Task: estimate the vdW-DF result for a 2D sheet of In3AlGa2S3Se3 (remark: doubtful).
Answer: electron affinity (EA) 3.93 eV

Q: What does DFT-PBEsol give for a (10-10)-oriented K2Pb2Si2O7 surface in No. 147 (5.0 Å thick film) (remark: doubtful: it includes the strain energy of another functional's geometry)?
A: The surface energy σ is 0.53 J m⁻².

Q: What does WC give for P substituting for Se in a sheet of NbSe2 (under +0.5% of biaxial strain in its plane, 12.5% P)?
A: The density of states within about 0.4 eV of the Fermi energy is 0.485 states/eV per atom.

Q: What does DFT-PBEsol give for a (10-11)-oriented Ca2P surface in No. 166 (10.6 Å thick film)?
A: The density of states within about 0.2 eV of the Fermi energy is 0.554 states/eV per atom.